Computed values

With r2SCAN+rVV10, we obtain for the reaction SnCl4(g) → SnCl3* + Cl* (dissociative adsorption) at neighbouring atoms of two dimers in one row (bare Si and bare Si) on H-terminated Si(001)-(2×1) except at the reaction site (in-plane supercell area 2.36 nm²) a ZPE(product) − ZPE(separated reactants) of 0.04 eV.